First-principles data

With AM05, we obtain for vanadium molybdenum oxide (VMoO5) in #85 (remark: in its own antiferromagnetic order) a magnetization M of 0.00 μ_B/atom. With DFT-PBE, we obtain for FeB-type MnB in #62 a magnetization M of 0.92 μ_B/atom. In experiments on it, the saturation moment per atom is 0.96 μB (0 K).